DFT results

| Crystal | Space group | Case | Theory | Remark | Result |
|---|---|---|---|---|---|
| trigonal Y₂O₃ (yttrium oxide) | #164 | using the Gd₂O₃ cell parameters | PBE | - | elastic modulus C11 197.8 GPa; elastic modulus C12 103.2 GPa; elastic modulus C13 69.66 GPa; elastic modulus C33 146.2 GPa; elastic modulus C44 62.46 GPa |
| rhombohedral SbVC₂ | #160 | - | r²SCAN+rVV10 | doubtful: the cell is unstable against strain in DFT | elastic modulus C11 236.1 GPa; elastic modulus C12 97.13 GPa; elastic modulus C13 5.26 GPa; elastic modulus C33 34.48 GPa; elastic modulus C44 -8.85 GPa |
| rhombohedral VCrCSi | #160 | - | PET-OMat-S (machine-learned potential) | - | elastic modulus C11 290.9 GPa; elastic modulus C12 100.1 GPa; elastic modulus C13 137.8 GPa; elastic modulus C33 383.9 GPa; elastic modulus C44 -3.97 GPa |
| β-Sn3N4 | P63/m | - | PET-OMAD-S (machine-learned potential) | - | elastic modulus C11 152.2 GPa; elastic modulus C12 108.5 GPa; elastic modulus C13 68.72 GPa; elastic modulus C33 238.1 GPa; elastic modulus C44 -14.94 GPa |
| rock-salt magnesium sulfide | - | - | CHGNet 0.3.0 (machine-learned potential) | - | elastic modulus C11 118.6 GPa; elastic modulus C12 52.80 GPa; elastic modulus C44 -3.04 GPa |
| cubic In (indium) | #225 | - | CHGNet 0.3.0 (machine-learned potential) | - | elastic modulus C11 36.36 GPa; elastic modulus C12 34.01 GPa; elastic modulus C44 -1.21 GPa |
| MgPbSe2 | P3m1 | - | PET-OMat-S (machine-learned potential) | doubtful: the cell is unstable against strain in DFT | elastic modulus C11 43.38 GPa; elastic modulus C12 24.01 GPa; elastic modulus C13 26.21 GPa; elastic modulus C33 51.05 GPa; elastic modulus C44 -5.38 GPa |
| trigonal CaPb₂PSb | #156 | using the CaCd₂PSb cell parameters | PET-MAD-S 1.6 (machine-learned potential) | - | elastic modulus C11 79.30 GPa; elastic modulus C12 65.66 GPa; elastic modulus C13 96.84 GPa; elastic modulus C33 65.55 GPa; elastic modulus C44 19.76 GPa |
| trigonal LaScO₃ (lanthanum scandate) | #164 | - | PET-OMat-S (machine-learned potential) | - | elastic modulus C11 148.0 GPa; elastic modulus C12 180.6 GPa; elastic modulus C13 89.94 GPa; elastic modulus C33 149.1 GPa; elastic modulus C44 51.60 GPa |